PBE against the same mixture gives AlCo2Ge2 in P-3m1, No. 164 (compare: mixture) a PBE energy relative to the mixture of competing phases of 30 meV atom⁻¹. PBE against the same mixture gives B2Be2Ta in I4/mmm, No. 139 (compare: mixture) a PBE energy relative to the mixture of competing phases of 38 meV atom⁻¹. PBE against the same mixture gives Bi2PtSe4Te in P3m1, No. 156 (compare: mixture) a PBE energy relative to the mixture of competing phases of 33 meV atom⁻¹. PBE against the same mixture predicts that YCoGa2 in Cmcm (compare: mixture) has a PBE energy relative to the mixture of competing phases of -36 meV atom⁻¹. PBE against the same mixture gives BNiTi in Cmcm, No. 63 (compare: mixture) a PBE energy relative to the mixture of competing phases of 65 meV atom⁻¹. PBE against the same mixture gives B2C2Ti3 in R-3m, No. 166 (compare: mixture) a PBE energy relative to the mixture of competing phases of 6 meV atom⁻¹. PBE against the same mixture gives AlLiS4 in P21/c, No. 14 (compare: mixture) a PBE energy relative to the mixture of competing phases of 123 meV atom⁻¹. PBE against the same mixture gives ordered Hf0.25Zr0.75 in Pm-3m, No. 221 (compare: mixture) a PBE energy relative to the mixture of competing phases of 69 meV atom⁻¹. PBE against the same mixture gives Al2LuSi2 in P-3m1, No. 164 (compare: mixture) a PBE energy relative to the mixture of competing phases of 32 meV atom⁻¹. PBE against the same mixture predicts that AuInMg in F-43m, No. 216 (compare: mixture) has a PBE energy relative to the mixture of competing phases of -1 meV atom⁻¹.